{"formula": "tetragonal Ga₅PAs₄", "sg": "I4̄", "case": "(001)-plane biaxial strain: +0.75%", "xc": "PET-OMat-S (machine-learned potential)", "E(ε) − E(0) [meV per atom]": 0.873, "average in-plane stress (σ_xx + σ_yy)/2 (tensile > 0) [GPa]": 0.787}